Computed values

compound & symmetry & system & theory & remark & result \\
\hline
non-crystalline In–Ga–Zn oxide with [In]:[Ga]:[Zn] = 1:1:2 & - & Zn atom (neighbours O at 2.02, 2.04, 2.04 and 2.13 Å; H at 1.67 Å; nearest metal Zn at 2.82 Å; 1.66 Å from the defect) at interstitial H (charge -1; as H on metal; nearest metals Zn at 1.7 Å, In at 1.9 Å, Zn at 2.3 Å, Zn at 2.9 Å and Ga at 3.1 Å) & HSE06 ΔSCF on r2SCAN geometries & not checked against measurements; a learned potential made the glass; usually not the lowest form at this charge; includes a lasting rearrangement of the glass; without the cell's charged background, about 0.2 eV higher per unit of positive charge & Zn 2p core-level binding energy shift relative to the Zn average in the defect-free film -0.11 eV \\
native cobalt oxide, modelled as wurtzite CoO(0001) with 5.7 bridging OH/nm² & - & reaction Ru(EtCp)2 → C14H17Ru* + H* (by C-H scission, and then H2O leaves to the gas; Ru(EtCp)2 = bis(ethylcyclopentadienyl)ruthenium) at a full inhibitor layer of aniline (bound by aniline + OH* → C6H6N* + H2O; 3.6 per nm²), less one molecule per cell,, 1.40 nm² supercell, gas pressure 10 Pa & transition-state theory on optB88-vdW//r2SCAN+rVV10 & not checked against measurements; an unconfirmed saddle; other bonds change too; the reference layer relaxed to a lower form; this method nearly closes the oxide's gap; with estimated vibrations & log10(k_−1/s⁻¹) for the reverse step at 250 °C 10.0 \\
Ge & - & hydrogen in an interstitial position complexed with a substitutional tin atom, total spin moment of 0 μB in the +1 charge state and 1 μB in the 0 charge state, with a metastable structure in the +1 charge state & DD-r2SCAN & one charge is never the lowest (negative U); the pair isn't bound at some charges; one charge would lose its carrier to a band & ΔQ in the one-dimensional configuration coordinate diagram (+1/0) 1.55 amu^½ Å; maximum ionic displacement between the +1 and 0 charge states 0.09 Å \\
the reaction SiF* + H* → HF* + Si* on Ni-terminated δ-Ni2Si(100) (axes b < a < c) & - & - & optB88-vdW//rev-vdW-DF2 & not checked against measurements; the surface itself rearranges & reaction energy with each species adsorbed separately 1.30 eV \\
single-layer MoS$_{2}$ nanosheet & - & one impact of a neutral 25 eV Xe atom, incidence ⊥ surface, two top-layer S atoms 1.44 and 1.89 Å off the incident axis, slab T = 0 K, depth from the top host atom (+ below, − above) & r2SCAN molecular dynamics & one trajectory, not a mean & nearest-neighbor distance of the projectile at t = 1.3 fs 4.08 Å; nearest-neighbor distance of the projectile at t = 11.6 fs 3.51 Å; nearest-neighbor distance of the projectile at t = 22.3 fs 2.94 Å; nearest-neighbor distance of the projectile at t = 33.4 fs 2.46 Å; nearest-neighbor distance of the projectile at t = 45.7 fs 2.23 Å; nearest-neighbor distance of the projectile at t = 48.5 fs 2.23 Å \\
MoP & P$\bar{6}$m2, No. 187 & copper-for-phosphorus substitution & r²SCAN & - & Cu Bader charge -0.35 e; μ(Cu) 0.0 μB; trace of the relaxation volume tensor 0.6 Å³; minimum Cu-Mo distance 2.51 Å; minimum Cu-P distance 3.12 Å \\
low-cristobalite SiO$_{2}$(101) (single-silanol coverage: 4.9 nm⁻²) & - & band of the O-C stretch of CH3 bonded to O (mixed with the skeletal bend at Si bonded to C and three O; 2 modes per cell) at the reacting site after the step O-H* + SiPh(OMe)3 → O-SiPh(OMe)2* + MeOH, cell covering 1.6 square nanometres & GGA-PBEsol & such values missed their lab check in r2SCAN+rVV10; the product may have lower forms & ω$_{harm}$ (intensity-weighted mean) 1081 cm⁻¹ \\
coincidence interface of Ru(0001) with N-terminated TiN(111) & - & lattices matched 16:13 by surface cells, in-plane rotation 13.9°, TiN lattice strained to fit by 0.3% and 0.3% & r²SCAN & an idealized interface & shortest Ru–N interatomic distance across the interface 2.00 Å; shortest Ru–Ti interatomic distance across the interface 2.84 Å \\
amorphous In$_{2}$O$_{3}$ & - & O atom (bonded to 4 In at 2.07 to 2.25 Å), no defects, quench #2 & r2SCAN with semicore states & such values missed their lab check; a learned potential made the glass & C_Q (e²qQ/h) of ¹⁷O 3.04 MHz \\
elementary step cyclo-CH(SiI$_{2}$)CHCHCHCH* → (Cp)* + SiI$_{2}$* on the Si termination of MnP-type RhSi(011) (lattice parameters b < a < c) & - & - & harmonic transition-state theory on r2SCAN+rVV10//rev-vdW-DF2 & the same calculation in rev-vdW-DF2 missed its lab check on barriers & decadic logarithm of the forward rate coefficient in s⁻¹ at 200 °C 1.7; decadic logarithm of the forward rate coefficient in s⁻¹ at 300 °C 3.8; decadic logarithm of the forward rate coefficient in s⁻¹ at 400 °C 5.2; log10 of the reverse rate constant in s⁻¹ at 300 °C, per site at unit coverages 9.2 \\
Si(001)-supported HfO$_{2}$/SiO$_{2}$ containing La dopants & - & O atom (bonded to 2 Si at 1.65 to 1.68 Å with an angle of 131°; 3.2 Å from the defect's centre; 1.4 Å into the amorphous SiO2 from the Si/SiO2 interface at the channel's upper face) at a Si dangling bond (backed by three Si) (charge 0; spin moment 1 μB; 0.7 Å into the Si from the Si/SiO2 interface at the channel's upper face) in a stack & HSE06 ΔSCF & atoms' shifts narrowly missed their lab check; one small model of the interface; the mean of any spin-split line & O 1s core-level shift relative to the same atom in the defect-free structure -0.04 eV \\
MoSi$_{2}$ & I4/mmm, No. 139 & Al on Si's site at the stacking fault on (110), displacement vector 1/4[1$\bar{1}$1] & r²SCAN & - & net atomic charge of Al from Bader analysis, site nearest the fault plane 1.98 e; d$_{NN}$(Al), site closest to fault plane 2.573 Å; net atomic charge of Al from Bader analysis, far from the fault 1.96 e; Al nearest-neighbour distance far from the fault plane 2.574 Å; relaxation volume at a bulk-like site far from the fault plane 2.2 Å³ \\